Calculated properties

With r²SCAN, we obtain for an O atom (neighbours Ga at 1.86 Å (which has 3 O), Ga at 1.89 Å (4 O), Ga at 2.05 Å (5 O); 1.7 Å from the defect) at an O vacancy (charge +1; the missing O was bonded to 3 Ga; nearest metals Ga at 1.7 Å, Ga at 1.7 Å, Ga at 1.8 Å, Ga at 3.7 Å and Ga at 3.7 Å) in amorphous-phase Ga₂O₃ (remark: not checked against measurements; a learned potential made the glass; this form is never the stable one in HSE06) an isotropic component of the ¹⁷O hyperfine tensor of -74.0 MHz, an oxygen-17 principal hyperfine parameter A of smallest magnitude of -58.0 MHz, an intermediate-magnitude principal value of the ¹⁷O hyperfine tensor of -59.0 MHz and a principal ¹⁷O HFCC (largest in magnitude) of -104 MHz.

Calculations on an O atom (neighbours Ga at 1.82 Å (which has 4 O), Ga at 1.85 Å (4 O), Zn at 1.90 Å (3 O); 2.76 Å from the defect) at an O vacancy holding two H (charge +1; as H2; the missing O was bonded to 1 In and 2 Ga; nearest metals Ga at 2.1 Å, In at 2.5 Å, Ga at 2.6 Å, Ga at 2.9 Å and Ga at 3.4 Å) in amorphous In-Ga-Zn-O (In:Ga:Zn = 1:4:1) with HSE06 on r²SCAN geometries (remark: not checked against measurements; a learned potential made the glass; this form is never the stable one in HSE06) yield an isotropic component of the ¹⁷O hyperfine tensor of -27.4 MHz, an oxygen-17 principal hyperfine parameter A of smallest magnitude of -18.5 MHz, an intermediate-magnitude principal value of the ¹⁷O hyperfine tensor of -18.8 MHz and a principal ¹⁷O HFCC (largest in magnitude) of -45.0 MHz.

Calculations on an O atom (neighbours Ga at 1.84 Å (which has 3 O), Ga at 1.88 Å (4 O), Ga at 2.01 Å (5 O); 3.0 Å from the defect) at an O vacancy (charge +1; the missing O was bonded to 3 Ga; nearest metals Ga at 2.0 Å, Ga at 2.1 Å, Ga at 2.4 Å, Ga at 2.8 Å and Ga at 3.3 Å) in amorphous In-Ga mixed oxide with a molar In-to-Ga ratio of 1:2 with HSE06 on r²SCAN geometries (remark: not checked against measurements; a learned potential made the glass; this form is never the stable one in HSE06) yield an isotropic component of the ¹⁷O hyperfine tensor of -42.2 MHz, an oxygen-17 principal hyperfine parameter A of smallest magnitude of -33.9 MHz, an intermediate-magnitude principal value of the ¹⁷O hyperfine tensor of -34.4 MHz and a principal ¹⁷O HFCC (largest in magnitude) of -58.3 MHz.

Calculations on an O atom (neighbours Zn at 2.00 Å (which has 4 O), Zn at 2.01 Å (5 O), Zn at 2.07 Å (4 O), In at 2.18 Å (5 O); 2.35 Å from the defect) at interstitial H (charge 0; as H on metal; nearest metals Zn at 1.7 Å, Zn at 1.7 Å, Ga at 2.8 Å, In at 3.1 Å and In at 3.2 Å) in InGaZnO₄ quenched into the amorphous state at 3 K ps⁻¹ with HSE06 on r²SCAN geometries (remark: a learned potential made the glass; the structure isn't a minimum in HSE06; this form is never the stable one in HSE06) yield an isotropic component of the ¹⁷O hyperfine tensor of -44.0 MHz, an oxygen-17 principal hyperfine parameter A of smallest magnitude of -13.0 MHz, an intermediate-magnitude principal value of the ¹⁷O hyperfine tensor of -14.0 MHz and a principal ¹⁷O HFCC (largest in magnitude) of -106 MHz.

Calculations on an O atom (neighbours Ga at 1.87 Å (which has 3 O), Ga at 1.89 Å (4 O), Ga at 1.91 Å (4 O); 3.02 Å from the defect) at an O vacancy (charge +1; the missing O was bonded to 1 In and 2 Ga; nearest metals Ga at 1.7 Å, In at 2.1 Å, Ga at 2.6 Å, Ga at 2.6 Å and Ga at 3.4 Å) in amorphous In-Ga-Zn-O (In:Ga:Zn = 2:3:1) with LAK on r²SCAN geometries (remark: not checked against measurements; a learned potential made the glass; this form is never the stable one in HSE06) yield an isotropic component of the ¹⁷O hyperfine tensor of -60.8 MHz, an oxygen-17 principal hyperfine parameter A of smallest magnitude of -54.0 MHz, an intermediate-magnitude principal value of the ¹⁷O hyperfine tensor of -54.2 MHz and a principal ¹⁷O HFCC (largest in magnitude) of -74.2 MHz.

With r²SCAN, we obtain for an O atom (neighbours In at 2.05 Å (which has 3 O), In at 2.10 Å (6 O), In at 2.19 Å (6 O); 3.58 Å from the defect) at an O vacancy holding one H (charge 0; as H on metal; the missing O was bonded to 2 In and 2 Zn; nearest metals In at 2.0 Å, Zn at 2.0 Å, In at 2.2 Å, Zn at 2.7 Å and Ga at 3.6 Å) in amorphous In-Ga-Zn-O (In:Ga:Zn = 5:1:6) (remark: not checked against measurements; a learned potential made the glass; this form is never the stable one in HSE06) an isotropic component of the ¹⁷O hyperfine tensor of -35.9 MHz, an oxygen-17 principal hyperfine parameter A of smallest magnitude of -22.7 MHz, an intermediate-magnitude principal value of the ¹⁷O hyperfine tensor of -23.1 MHz and a principal ¹⁷O HFCC (largest in magnitude) of -62.0 MHz.

With LAK on r²SCAN geometries, we obtain for an O atom (neighbours Zn at 1.95 Å (which has 4 O), Zn at 1.98 Å (4 O), Zn at 2.02 Å (4 O), Zn at 2.03 Å (4 O); 2.31 Å from the defect) at interstitial H (charge 0; as H on metal; nearest metals Zn at 1.7 Å, Zn at 1.7 Å, Zn at 2.4 Å, Zn at 2.7 Å and Zn at 2.8 Å) in amorphous In-Zn mixed oxide with a molar In-to-Zn ratio of 1:5 (remark: a learned potential made the glass; this form is never the stable one in HSE06) an isotropic component of the ¹⁷O hyperfine tensor of -51.0 MHz, an oxygen-17 principal hyperfine parameter A of smallest magnitude of -25.0 MHz, an intermediate-magnitude principal value of the ¹⁷O hyperfine tensor of -25.0 MHz and a principal ¹⁷O HFCC (largest in magnitude) of -104 MHz.

Calculations on an O atom (neighbours Ga at 1.86 Å (which has 4 O), In at 2.12 Å (5 O), In at 2.13 Å (5 O); 2.89 Å from the defect) at an O vacancy (charge +1; the missing O was bonded to 2 In and 2 Zn; nearest metals Zn at 1.8 Å, In at 2.2 Å, In at 2.5 Å, Zn at 2.6 Å and Ga at 3.3 Å) in amorphous In-Ga-Zn-O (In:Ga:Zn = 1:1:2) with LAK on r²SCAN geometries (remark: not checked against measurements; a learned potential made the glass; this form is never the stable one in HSE06) yield an isotropic component of the ¹⁷O hyperfine tensor of -83.0 MHz, an oxygen-17 principal hyperfine parameter A of smallest magnitude of -71.0 MHz, an intermediate-magnitude principal value of the ¹⁷O hyperfine tensor of -71.0 MHz and a principal ¹⁷O HFCC (largest in magnitude) of -106 MHz.

With HSE06 on r²SCAN geometries, we obtain for an O atom (neighbours Ga at 1.84 Å (which has 3 O), In at 2.09 Å (5 O), In at 2.27 Å (6 O); 2.98 Å from the defect) at an O vacancy (charge +1; the missing O was bonded to 2 Ga and 1 Zn; nearest metals Ga at 1.8 Å, Ga at 1.9 Å, Zn at 2.1 Å, Ga at 3.2 Å and In at 3.5 Å) in amorphous In-Ga-Zn oxide (In:Ga:Zn = 10:1:1) (remark: not checked against measurements; a learned potential made the glass; it may ionize in a larger cell; this form is never the stable one in HSE06) an isotropic component of the ¹⁷O hyperfine tensor of -45.6 MHz, an oxygen-17 principal hyperfine parameter A of smallest magnitude of -33.3 MHz, an intermediate-magnitude principal value of the ¹⁷O hyperfine tensor of -33.4 MHz and a principal ¹⁷O HFCC (largest in magnitude) of -70.1 MHz.

With r²SCAN, we obtain for an O atom (neighbours Zn at 1.90 Å (which has 4 O), In at 2.12 Å (5 O), In at 2.15 Å (5 O); 2.33 Å from the defect) at interstitial H (charge 0; as H on metal; nearest metals Zn at 1.7 Å, In at 2.4 Å, Zn at 3.0 Å, In at 3.2 Å and Zn at 3.2 Å) in amorphous In-Ga-Zn-O (In:Ga:Zn = 4:2:3) (remark: a learned potential made the glass; the structure isn't a minimum in HSE06; this form is never the stable one in HSE06) an isotropic component of the ¹⁷O hyperfine tensor of -52.0 MHz, an oxygen-17 principal hyperfine parameter A of smallest magnitude of -26.0 MHz, an intermediate-magnitude principal value of the ¹⁷O hyperfine tensor of -26.0 MHz and a principal ¹⁷O HFCC (largest in magnitude) of -103 MHz.

Calculations on an O atom (neighbours Zn at 1.90 Å (which has 4 O), In at 2.15 Å (5 O), In at 2.16 Å (6 O); 5.32 Å from the defect) at an O vacancy holding one H (charge 0; as H on metal; the missing O was bonded to 1 In and 2 Ga; nearest metals Ga at 1.9 Å, Ga at 1.9 Å, Zn at 3.0 Å, Ga at 3.1 Å and Ga at 3.2 Å) in amorphous In-Ga-Zn-O (In:Ga:Zn = 1:2:1) with r²SCAN (remark: not checked against measurements; a learned potential made the glass; this form is never the stable one in HSE06) yield an isotropic component of the ¹⁷O hyperfine tensor of -69.9 MHz, an oxygen-17 principal hyperfine parameter A of smallest magnitude of -60.2 MHz, an intermediate-magnitude principal value of the ¹⁷O hyperfine tensor of -60.6 MHz and a principal ¹⁷O HFCC (largest in magnitude) of -88.9 MHz.

Calculations on an O atom (neighbours Ga at 1.85 Å (which has 3 O), Ga at 1.93 Å (5 O), Ga at 2.04 Å (6 O); 3.45 Å from the defect) at interstitial H (charge 0; as a hydroxyl; nearest metals Ga at 2.1 Å, Ga at 2.4 Å, In at 2.7 Å, Ga at 2.7 Å and Ga at 3.3 Å) in amorphous In-Ga mixed oxide with a molar In-to-Ga ratio of 1:5 with HSE06 on r²SCAN geometries (remark: not checked against measurements; a learned potential made the glass; this form is never the stable one in HSE06) yield an isotropic component of the ¹⁷O hyperfine tensor of -51.8 MHz, an oxygen-17 principal hyperfine parameter A of smallest magnitude of -39.7 MHz, an intermediate-magnitude principal value of the ¹⁷O hyperfine tensor of -39.9 MHz and a principal ¹⁷O HFCC (largest in magnitude) of -75.7 MHz.

Calculations on an O atom (neighbours Zn at 1.98 Å (which has 4 O), In at 2.10 Å (6 O), In at 2.13 Å (6 O), In at 2.51 Å (6 O); H at 2.16 Å; 2.16 Å from the defect) at interstitial H (charge 0; as H on metal; nearest metals Zn at 1.7 Å, In at 2.2 Å, Zn at 2.3 Å, In at 2.6 Å and Zn at 2.9 Å) in amorphous In-Zn mixed oxide with a molar In-to-Zn ratio of 1:1 with r²SCAN (remark: a learned potential made the glass; the structure isn't a minimum in HSE06; this form is never the stable one in HSE06) yield an isotropic component of the ¹⁷O hyperfine tensor of -29.0 MHz, an oxygen-17 principal hyperfine parameter A of smallest magnitude of -5.3 MHz, an intermediate-magnitude principal value of the ¹⁷O hyperfine tensor of -5.4 MHz and a principal ¹⁷O HFCC (largest in magnitude) of -76.3 MHz.

Calculations on an O atom (neighbours Ga at 1.80 Å (which has 4 O), Zn at 1.89 Å (3 O), Zn at 2.05 Å (4 O); 2.66 Å from the defect) at an O vacancy holding two H (charge +1; as two H on metals; the missing O was bonded to 2 In, 1 Ga and 1 Zn; nearest metals In at 2.1 Å, In at 2.1 Å, Ga at 2.3 Å, Zn at 2.8 Å and Ga at 3.3 Å) in amorphous In-Ga-Zn-O (In:Ga:Zn = 3:1:2) with HSE06 on r²SCAN geometries (remark: a learned potential made the glass; this form is never the stable one in HSE06) yield an isotropic component of the ¹⁷O hyperfine tensor of -15.3 MHz, an oxygen-17 principal hyperfine parameter A of smallest magnitude of 2.0 MHz, an intermediate-magnitude principal value of the ¹⁷O hyperfine tensor of 2.2 MHz and a principal ¹⁷O HFCC (largest in magnitude) of -50.0 MHz.

With LAK on r²SCAN geometries, we obtain for an O atom (neighbours Zn at 2.10 Å (which has 5 O), In at 2.14 Å (5 O), In at 2.17 Å (5 O), In at 2.19 Å (5 O); 3.12 Å from the defect) at an O vacancy (charge +1; the missing O was bonded to 2 In and 2 Zn; nearest metals In at 2.0 Å, Zn at 2.4 Å, In at 2.5 Å, Zn at 2.7 Å and Zn at 2.8 Å) in amorphous In-Zn mixed oxide with a molar In-to-Zn ratio of 1:3 (remark: not checked against measurements; a learned potential made the glass; it may ionize in a larger cell; this form is never the stable one in HSE06) an isotropic component of the ¹⁷O hyperfine tensor of -39.4 MHz, an oxygen-17 principal hyperfine parameter A of smallest magnitude of -30.8 MHz, an intermediate-magnitude principal value of the ¹⁷O hyperfine tensor of -30.9 MHz and a principal ¹⁷O HFCC (largest in magnitude) of -56.6 MHz.

With r²SCAN, we obtain for an O atom (neighbours Zn at 1.91 Å (which has 4 O), Zn at 1.95 Å (4 O), Zn at 2.08 Å (5 O), In at 2.15 Å (5 O); 4.81 Å from the defect) at interstitial H (charge 0; as H on metal; nearest metals Zn at 1.7 Å, Zn at 1.7 Å, Zn at 2.6 Å, Zn at 3.3 Å and Ga at 3.4 Å) in amorphous In-Ga-Zn-O (In:Ga:Zn = 1:3:6) (remark: a learned potential made the glass; the structure isn't a minimum in HSE06; this form is never the stable one in HSE06) an isotropic component of the ¹⁷O hyperfine tensor of -16.9 MHz, an oxygen-17 principal hyperfine parameter A of smallest magnitude of -0.1 MHz, an intermediate-magnitude principal value of the ¹⁷O hyperfine tensor of -0.4 MHz and a principal ¹⁷O HFCC (largest in magnitude) of -50.2 MHz.